First-principles data

According to rev-vdW-DF2 on r²SCAN+rVV10 geometries, Ag on free-standing pristine 1L 1H-MoS₂ under +2% biaxial strain (tensile) (remark: not checked against measurements) has a through-plane migration barrier across the sheet from the landing site of 4.71 eV.
According to r2SCAN, a Ga atom (bonded to 4 O; to 5 O without the defect; 2.21 Å from the defect) at an O vacancy holding one H (charge -1; as H on metal; the missing O was bonded to 1 In and 3 Ga; nearest metals In at 2.0 Å, Ga at 2.1 Å, Ga at 2.2 Å, Ga at 2.4 Å and Ga at 3.2 Å) in amorphous indium-gallium oxide (1:2 In:Ga) (remark: such values missed their lab check; a learned potential made the glass; metals trap two of the electrons, and in HSE06 such forms are almost never as stable as charge +1) has a nuclear quadrupole coupling constant C_Q of ⁷¹Ga of -19.2 MHz and an EFG tensor asymmetry of 0.28.
At the r2SCAN level, off-center N on the Pd site in PdAl (space group P2₁3) (remark: not checked against measurements; a host atom left its site as it relaxed) shows a defect formation energy relative to the lowest-energy N site at the Pd-rich limit where a native defect becomes spontaneous of 1.34 eV, a defect formation energy relative to the lowest-energy N site at the Al-rich limit where a native defect becomes spontaneous of 0.00 eV and a ΔEf relative to the most stable N site (midpoint chemical potentials) of 0.55 eV.
According to ωB97M-V//PBE0-D3(BJ), the gas-phase reaction PH2(vinyl) → PH3 + C2H2 (remark: not checked against measurements) has an enthalpy of reaction at 298 K of 150.9 kJ/mol, a reaction free energy at 298 K and 1 bar of 112 kJ/mol, a reaction free energy at 500 K and 1 bar of 85 kJ/mol and a reaction free energy at 700 K and 1 bar of 59 kJ/mol.
According to ωB97M-V//r²SCAN+rVV10, the etch reaction InF3(s) + 3 HBr(g) → InBr3(g) + 3 HF(g) of InF₃ bulk (space group R-3c) (remark: only r2SCAN+rVV10 has a lab check's verdict) has an overall reaction energy, normalised to the number of atoms removed of 0.95 eV.
At the ωB97M-V//ωB97X-D3(BJ) level, the gas-phase dissociation SiH(NEt2)⁻ → SiH + NEt2⁻ (remark: not checked against measurements; more diffuse functions might bind the anion more) shows a D(0 K) of 3.39 eV.
According to detailed balance with unit sticking on optB88-vdW//rev-vdW-DF2, MoF6 adsorbed on Mo/N-terminated β-Mo2N(001) (remark: the same calculation in rev-vdW-DF2 missed its lab check on binding energies) has a log10 k_des(200 °C) in s⁻¹ of -26.0, a log10 k_des(300 °C) in s⁻¹ of -18.6 and a log10 k_des(400 °C) in s⁻¹ of -13.4.
According to r2SCAN, the exchange of a host Ti atom with a neighboring Ti vacancy in Al₂Ti (space group Cmmm) (jump distance 3.99 Å, fractional displacement (0, 0, 1), cell with a < b) (remark: not checked against measurements) has an activation barrier for the jump of 5.62 eV.
At the HSE06 level, hydrogen interstitial in melt-quenched amorphous InGaZnO₄ (3 K/ps) (model 5 (168 atoms/cell), Fermi level at EC, reservoir ½H₂) (remark: a learned potential made the glass; not checked against measurements) shows a lowest defect formation energy over all sites, charge state +1 of -0.83 eV and a formation energy E_f at the most favorable site for charge -1, with the -1 state restricted to the hydride of 0.67 eV.
At the r²SCAN+rVV10 level, the reaction Hf(MeCp)2Me2 → Hf(MeCp)2Me* + Me* (Hf(MeCp)2Me2 = dimethylbis(methylcyclopentadienyl)hafnium) on amorphous TiO2 with 4.1 OH per nm² (1.46 nm² cell) (remark: one patch of a glass that a learned potential made; the path runs on past a lower product) shows a newly formed Hf-O bond length in the product of 2.17 Å and a newly formed C-Ti bond length in the product of 2.15 Å.
At the r²SCAN-D4/SMD//B3LYP-D4 level, the aqueous cleavage of the Si-O bond of Si(OH)2-O in the ring Si(OH)2O(Si(OH)2O)3 (a cluster model of SiO2) by HF2⁻ (3 additional explicit water molecules, 1 M etchant, associative mechanism) (remark: this method missed its lab check; in ωB97M-V/SMD it lies below a neighboring minimum, so is no barrier from that side) shows a ΔG(separated reactants → H-transfer TS3) at 25 °C of -2.0 kJ/mol and a Gibbs free energy of the fourth transition state (Si-O bond cleavage) relative to the separated reactants at 25 °C of -0.7 kJ/mol.
At the optB88-vdW//r²SCAN+rVV10 level, the reaction O-[C4H12NSi]* + HfI4 → O-HfI3* + [C4H12NSi]I at a full inhibitor layer of bis(dimethylamino)dimethylsilane (bound by SiMe2(NMe2)2 + H* → SiC4H12N* + C2H7N; 1.7 per nm²), less one molecule per cell, on a-HfO₂ with a surface OH coverage of 6.7 per nm² (in-plane cell area 1.19 nm²) (remark: not checked against measurements; one patch of a glass that a learned potential made) shows an apparent barrier (transition state vs. separated reactants) of 0.04 eV, an energy barrier with respect to the adsorbed state of 1.43 eV, a ΔE, separated reactants → adsorbed products of -0.85 eV and a reaction energy including product desorption, relative to the separated reactants of 0.22 eV.
At the PBE0-D3(BJ)//ωB97X-D3(BJ) level, gaseous TiF(NMe2)⁻ (doublet, anion of: (dimethylamido)fluorotitanium) shows an E_elec(S = 3/2) − E_elec(S = 1/2) of 0.17 eV.
At the HSE06 level, hexagonal wurtzite ZnO containing magnesium on 25% of cation sites, arranged as whole columns along [0001] (relaxed lattice, Zn₃₆Mg₁₂O₄₈ simulation cell, single ferroelectric domain) (remark: not checked against measurements) shows an elastic tensor component C11 of 210 GPa, an elastic tensor component C12 of 116 GPa, an elastic tensor component C13 of 101 GPa, an elastic tensor component C33 of 204 GPa and an elastic tensor component C44 of 46 GPa.
At the a mean-field microkinetic model on r²SCAN+rVV10//rev-vdW-DF2 (worse than guessing on published processes) level, the thermal ALD recipe for RhAl with Rh(CH₂CHCH₂)₃ first, Al(N(CH₃)₂)3 second and H₂ third on (110)-oriented, Al/Rh-terminated RhAl (doses: 10 Pa for 2 s then 100 Pa for 10 s then 100 Pa for 10 s, with 5 s purges) (remark: this model missed its lab check; the model has no sink for the precursor's carbon, so any that stays limits growth) shows a T_low of the atomic layer deposition window, scanned from 50 to 400 °C of 300 °C.
At the PBE0-D3(BJ)//ωB97X-D3(BJ) level, the gas-phase dissociative ionization e⁻ + Zn(OH)(hfac) → Zn(hfac)⁺ + OH + 2 e⁻ (hfac: hexafluoroacetylacetonato) (remark: not checked against measurements) shows a thermochemical threshold at 0 K of 11.83 eV.
At the r2SCAN level, a Ga atom (bonded to 5 O; 1.98 Å from the defect) at an O vacancy (charge +2; the missing O was bonded to 3 Ga; nearest metals Ga at 2.0 Å, Ga at 2.1 Å, Ga at 2.5 Å, In at 3.0 Å and Ga at 3.3 Å) in amorphous In-Ga oxide (In:Ga = 1:5) (remark: not checked against measurements; a learned potential made the glass; without the cell's charged background, about 0.2 eV higher per unit of positive charge; with the core hole its sign may differ) shows an initial-state contribution to the Ga 1s binding energy shift from the average over Ga atoms in the defect-free film of 0.76 eV and an initial-state Ga 1s core-level binding energy shift relative to the same atom in the defect-free structure of 0.28 eV.
At the ωB97X-D3(BJ) level, gaseous CoHF (name: fluorohydridocobalt) shows a mode 1 harmonic frequency (4 modes sorted low to high) of 374 cm-1, a mode 2 harmonic frequency (4 modes sorted low to high) of 378 cm-1, a mode 3 harmonic frequency (4 modes sorted low to high) of 646 cm-1 and a mode 4 harmonic frequency (4 modes sorted low to high) of 1865 cm-1.
At the ωB97M-V//ωB97X-D3(BJ) level, the electron-induced loss of a singly charged fluorine cation from gas-phase RuHF leaving neutral RuH and 2 free electrons (remark: not checked against measurements; a ground state's spin is unsure) shows a thermochemical threshold at 0 K of 21.80 eV.
At the PBEsol level, a free-standing 0.69 nm thick (100) film of Co (space group Fm-3m) (4 atomic layers) (remark: not checked against measurements) shows a formation energy per atom relative to the parent bulk crystal at 0 K of 0.550 eV atom⁻¹ and an excess energy per unit nominal surface area at 0 K of 2.94 J/m^2.
According to optB88-vdW//r²SCAN+rVV10, the reaction MoO2Cl2 → MoO2Cl* + Cl* at a full inhibitor layer of 1,3-dimethylimidazol-2-ylidene (bound by IMe → C5H7N2* + ½ H2; 3.4 per nm²), less one molecule per cell, on bare TiN(100) (1.78 nm² cell) (remark: not checked against measurements; its electronic state is in doubt) has an apparent barrier (transition state vs. separated reactants) of -3.38 eV, an energy barrier with respect to the adsorbed state of 0.98 eV, a shift of the transition-state energy by the inhibitor, inhibited less uninhibited surface, each at its best site of 0.10 eV and a ΔE, separated reactants → adsorbed products of -3.63 eV.
At the r2SCAN level, La/P co-substituted HfO₂ (monoclinic, P21/c) with cation fractions of 9.38% and 9.38%, respectively (stress-free, Hf₂₆La₃P₃O₆₄ SQS supercell, one configuration) (remark: not checked against measurements) shows a tr(ε∞)/3 of 4.32.
At the rev-vdW-DF2//r²SCAN+rVV10 level, the etch reaction ZrF4(s) + Hdmae(g) → ZrF3(dmae)(g) + HF(g) (dmae = 2-dimethylaminoethoxide) of ZrF₄ bulk (space group C2/c) (remark: only r2SCAN+rVV10 has a lab check's verdict) shows an overall reaction energy, normalised to the number of atoms removed of 1.69 eV.
According to a collision-limit estimate on ωB97M-V//PBE0-D3(BJ), the gas-phase reaction [Zn(NCO)2]2 → 2 Zn(NCO)2 (remark: not checked against measurements) has a log10 of an upper bound on the high-pressure rate constant in s⁻¹ at 200 °C of 6.3, a log10 of an upper bound on the high-pressure rate constant in s⁻¹ at 300 °C of 8.5 and a log10 of an upper bound on the high-pressure rate constant in s⁻¹ at 400 °C of 10.0.